Within HSE06, the (010) ordered Ga0.5Al0.5As0.25Sb0.75 surface [#8] (4.3 Å film) is found to have a computed lowest direct bandgap of 2.097 eV.

the (001) Ba2HfO4 surface [#139] (13.3 Å film) was studied in PBEsol (remark: doubtful: the cell, or its vacuum, may be too small for this result), where its computed lowest direct bandgap equals 3.141 eV.

Within PBE0@PBE, ordered Ba0.5Sr0.5ZrO3 [#121] is found to have a computed lowest direct bandgap of 6.170 eV.

Within HSE06+D3(BJ), a free-standing 2D crystal of LuScS2Br2 [#25] (1 layer) is found to have a computed lowest direct bandgap of 3.438 eV and an orientationally averaged effective hole mass (harmonic average) of 0.452 m₀.

Within PBEsol, the (0001) YLuO3 surface [#148] (9.9 Å film) is found to have a computed lowest direct bandgap of 2.534 eV.

Within HISS, MgSnGe2O6 [#146] is found to have a computed lowest direct bandgap of 4.763 eV and an orientationally averaged effective hole mass (harmonic average) of 0.906 m₀.

Within LDA, ordered SnS0.5Te0.5 [#26] is found to have a computed lowest direct bandgap of 0.711 eV.

BaCuBiSe3 [#11] was studied in HSE06, where its computed lowest direct bandgap equals 1.512 eV.